DFT results

B2GP-PLYP-D3(BJ)//ωB97X-D3(BJ) run on the gas-phase dissociation SiH2(NCMe) → SiH2 + MeCN, NCMe: acetonitrile (remark: not checked against measurements) finished: dissociation energy at 0 K = 0.91 eV
B2GP-PLYP-D3(BJ)//ωB97X-D3(BJ) run on gas-phase dissociation RhMe(CO) → Rh(CO) + CH3 (remark: not checked against measurements) finished: dissociation energy at 0 K = 2.35 eV
PBE0-D3(BJ)//ωB97X-D3(BJ) run on the gas-phase dissociation TiMe → Ti + CH3 (remark: not checked against measurements; a ground state's spin is unsure) finished: dissociation energy at 0 K = 2.48 eV
PBE0-D3(BJ)//ωB97X-D3(BJ) run on gas-phase dissociation AuCl(CNMe) → AuCl + CNMe, CNMe: methyl isocyanide (remark: not checked against measurements) finished: dissociation energy at 0 K = 2.94 eV
B2GP-PLYP-D3(BJ)//ωB97X-D3(BJ) run on the gas-phase dissociation TiMeF2 → TiMeF + F (remark: not checked against measurements) finished: dissociation energy at 0 K = 6.45 eV
r2SCAN-D4//ωB97X-D3(BJ) run on gas-phase dissociation ZrCp(NH2)2 → Zr(NH2)2 + Cp (remark: not checked against measurements; a ground state's spin is unsure) finished: dissociation energy at 0 K = 4.42 eV
PBE0-D3(BJ)//ωB97X-D3(BJ) run on unimolecular gas-phase decomposition of BF2(OH2) to BF2 + H2O (remark: not checked against measurements) finished: dissociation energy at 0 K = 0.26 eV
B2GP-PLYP-D3(BJ)//ωB97X-D3(BJ) run on gas-phase dissociation PHMe → PMe + H (remark: not checked against measurements) finished: dissociation energy at 0 K = 3.11 eV
B2GP-PLYP-D3(BJ)//ωB97X-D3(BJ) run on unimolecular gas-phase decomposition of SiCl2(NH2)2 to SiCl2(NH2) + NH2 (remark: not checked against measurements) finished: dissociation energy at 0 K = 4.69 eV
ωB97M-V//ωB97X-D3(BJ) run on gas-phase dissociation MoMe6 → MoMe5 + CH3 (remark: not checked against measurements) finished: dissociation energy at 0 K = 0.91 eV
r2SCAN-D4//ωB97X-D3(BJ) run on gas-phase dissociation HNEtMe → NEtMe + H, parent molecule: ethylmethylamine (remark: not checked against measurements) finished: dissociation energy at 0 K = 3.69 eV
r2SCAN-D4//ωB97X-D3(BJ) run on the gas-phase dissociation WH → W + H (remark: not checked against measurements; a ground state's spin is unsure) finished: dissociation energy at 0 K = 2.80 eV
PBE0-D3(BJ)//ωB97X-D3(BJ) run on gas-phase dissociation Ta(tBu)F4 → TaF4 + tBu (remark: not checked against measurements) finished: dissociation energy at 0 K = 2.51 eV
r2SCAN-D4//ωB97X-D3(BJ) run on removal of one chlorine atom from an isolated MoCl2Br3 molecule to leave MoClBr3 (remark: not checked against measurements) finished: dissociation energy at 0 K = 2.01 eV
r2SCAN-D4//ωB97X-D3(BJ) run on removal of one oxygen atom from an isolated MoOBr molecule to leave MoBr (remark: not checked against measurements) finished: dissociation energy at 0 K = 6.24 eV
PBE0-D3(BJ)//ωB97X-D3(BJ) run on removal of one chlorine atom from an isolated WCl5(AsH3) molecule to leave WCl4(AsH3) (remark: not checked against measurements) finished: dissociation energy at 0 K = 2.67 eV
r2SCAN-D4//ωB97X-D3(BJ) run on the gas-phase dissociation N2F4 → NF2 + NF2, parent molecule: tetrafluorohydrazine (remark: not checked against measurements) finished: dissociation energy at 0 K = 0.56 eV
r2SCAN-D4//ωB97X-D3(BJ) run on unimolecular gas-phase decomposition of Ga(OAc)2 to Ga(OAc) + OAc (remark: not checked against measurements) finished: dissociation energy at 0 K = 2.25 eV
ωB97M-V//ωB97X-D3(BJ) run on the gas-phase dissociation GeMe(SiH3) → GeMe + SiH3 (remark: not checked against measurements) finished: dissociation energy at 0 K = 2.40 eV
r2SCAN-D4//ωB97X-D3(BJ) run on unimolecular gas-phase decomposition of Ir(SiH3)(CO)3 to Ir(SiH3)(CO)2 + CO (remark: not checked against measurements) finished: dissociation energy at 0 K = 1.90 eV
r2SCAN-D4//ωB97X-D3(BJ) run on removal of one hydrogen atom from an isolated GeH2 molecule to leave GeH (remark: not checked against measurements) finished: dissociation energy at 0 K = 2.85 eV
B2GP-PLYP-D3(BJ)//ωB97X-D3(BJ) run on gas-phase dissociation Sn(OH)(Me-amd) → Sn(OH) + Me-amd, Me-amd: N,N'-dimethylacetamidinato (remark: not checked against measurements) finished: dissociation energy at 0 K = 3.66 eV
B2GP-PLYP-D3(BJ)//ωB97X-D3(BJ) run on gas-phase dissociation SnH2(iPr) → SnH(iPr) + H (remark: not checked against measurements) finished: dissociation energy at 0 K = 1.92 eV
r2SCAN-D4//ωB97X-D3(BJ) run on the gas-phase dissociation Mo(CO)4(N2) → Mo(CO)3(N2) + CO (remark: not checked against measurements) finished: dissociation energy at 0 K = 1.70 eV